{"compound": "Cu2O(100) with a bridging OH density of 5.6 nm⁻², as a model of the native oxide on Cu", "system": "tricarbonyl(1,3-cyclohexadiene)ruthenium adsorbed, lateral cell area 1.43 nm², under 10 Pa of gas", "method": "transition-state theory on rev-vdW-DF2//r²SCAN+rVV10", "remark": "not checked against measurements", "log10(θ) at adsorption-desorption equilibrium for the intact molecule, 250 °C, reactions ignored": -8.9}